Calculated properties

* cubic FeAgRb2Cl6 in Fm-3m: r²SCAN+U+rVV10 mean Bader atomic volume of rubidium 27.8 Å3, mean Bader atomic volume of silver 17.5 Å3, mean Bader atomic volume of iron 9.2 Å3, mean Bader atomic volume of chlorine 28.9 Å3